First-principles data

compound  case  method  remark  N$_{broken}$ (slab bonds, final)
bare Pt(111)  one impact of a neutral 6.8 eV Xe atom, incident at 30° from the normal, on a line that passes 0.83 Å from Pt at the top and 1.94 Å from Pt at the top, slab at 0 K  r²SCAN molecular dynamics  not checked against measurements; one trajectory, not a mean  0.00